Task: estimate the DFT (PBEsol) result for the Pt2Cu(001) surface (Pnma) (12.2 Å thick film).
Answer: E_vac − EF 5.13 eV

Q: What does hybrid DFT (HSE06) give for the (100) surface of Y2Sb (I4/mmm) (4.4 Å film)?
A: The E_vac − EF is 3.32 eV.

Task: estimate the BEEF-vdW result for a (100) film of ScNiSn (about 10 Å thick).
Answer: E_vac − EF 4.43 eV

Task: estimate the N12 result for the BaMg2(10-10) surface (P6_3/mmc) (11.3 Å thick film).
Answer: E_vac − EF 2.15 eV

Q: What does optB88-vdW give for the (110) surface of V3Ir (Fm-3m) (10.5 Å film)?
A: The E_vac − EF is 4.45 eV.

Task: estimate the DFT (PBEsol) result for the Mn2Fe5Co(100) surface (I4mm) (7.9 Å thick film).
Answer: E_vac − EF 4.94 eV

Q: What does DFT (r2SCAN) give for a (11-20) film of CaCu2Al (about 10 Å thick)?
A: The E_vac − EF is 3.86 eV.

Task: estimate the DFT (PBEsol) result for the (11-20) surface of Zr4CN3 (P-3m1) (8.0 Å film).
Answer: E_vac − EF 3.56 eV